Calculated properties

PBE+D3(BJ) predicts that rock salt SiC (remark: doubtful: it includes the strain energy of another functional's geometry) has an energy per atom referenced to the P3m1 structure of 665.2 meV/atom.